{"compound": "Ag3Fe(AsO4)2", "space_group": "C2/m", "method": "r2SCAN+U", "nearest neighbours (As–O) [Å]": 1.68, "nearest neighbours (Fe–O) [Å]": 2.02, "nearest neighbours (Ag–O) [Å]": 2.21}